RPBE run on hexagonal Ta2NbN3 [#189] (remark: doubtful: it includes the strain energy of another functional's geometry) finished: E_form = -1.0 eV/atom
PBE+U run on monoclinic KMn2Se2O10 [#12] finished: E_form = -1.5 eV/atom